First-principles data

| crystal | space group | system | theory | remark | result |
|---|---|---|---|---|---|
| hexagonal gallium nitride | - | niobium-on-gallium substitution (Nb<sub>Ga</sub>), charge +1, spin 1/2, about C1 symmetry, nucleus: Nb with 4 N at 1.98 to 2.05 Å, part of the defect and with the most spin | PBEsol on HSE06 geometries | not checked against measurements | ⁹³Nb quadrupolar coupling constant (C<sub>Q</sub>) -63.0 MHz |
| hexagonal WC (tungsten carbide) | P-6m2, No. 187 | solute Cd atoms, element-rich limits at μ<sub>i</sub> = μ<sub>i</sub>(pure element) or where a vacancy formation energy reaches zero, other compounds neglected | RPBE on r2SCAN geometries | the same calculation in r2SCAN missed its lab check; this route is in doubt | activation energy for C-vacancy-mediated diffusion at equilibrium under W-rich conditions, referenced to the most stable site 8.95 eV; equilibrium activation energy for diffusion by the C vacancy mechanism, relative to its most stable site (C-rich limit) 10.17 eV |
| ordered Hf<sub>0.5</sub>Zr<sub>0.5</sub>O<sub>2</sub> | Pc, No. 7 | complex of a magnesium-on-hafnium substitution and a nitrogen-on-oxygen substitution (Mg<sub>Hf</sub>–N<sub>O</sub>), polar orthorhombic phase, Hf and Zr in alternate (001) planes, charge +2, spin 1/2, on the O site with 2 Hf and 1 Zr at a mean 2.11 Å, about C1 symmetry, nucleus: Zr with 7 O at 2.09 to 2.29 Å, 3.02 Å from the atom with the most spin | PBEsol on HSE06 geometries | the isotropic part is numerically unsure by about 3 MHz; the isotropic part lacks core polarization | ⁹¹Zr isotropic hyperfine coupling constant -23.9 MHz |
| tetragonal (P42/nmc) HfO<sub>2</sub>:Lu with Lu at a cation-site fraction of 6.25% and compensating V_O at an O-site fraction of 1.56% | - | lattice-matched to the polar phase's (111) plane under 0% biaxial strain, own minimum-energy orientation, cation disorder from a single Hf<sub>30</sub>Lu<sub>2</sub>O<sub>63</sub> SQS | DFT-LDA | the same calculation in r2SCAN+rVV10 missed its lab check | average low-frequency dielectric constant at constant strain 42.4; out-of-plane static dielectric constant (constant strain, fourfold axis ~55° from the surface normal) 32.7; lowest eigenvalue of the clamped static dielectric tensor 19.8; intermediate principal clamped static permittivity ε^S 38.5; greatest principal value of the static relative permittivity tensor at zero strain change 68.9 |